Calculated properties

[MACE-MPA-0 (machine-learned potential)] ScAl [R-3m], neutral H interstitial, under +4.5% of biaxial strain in the (111) plane, 32-atom cell, Sc-rich: E_form = 0.1 eV
[PET-OMat-S (machine-learned potential)] GaTe, neutral Ga vacancy (site 3 of 3) in a sheet, 36-atom cell, Te-rich: E_form = 1.5 eV
[r2SCAN] MoSi3C4 [P3m1], neutral v_Mo defect, 32-atom cell, from the pure elements: E_form = 2.4 eV
[vdW-DF] Ta2TiC3 [Immm], neutral H_i defect, 30-atom cell, from the pure elements (remark: doubtful: it includes the strain energy of another functional's geometry): E_form = 2.2 eV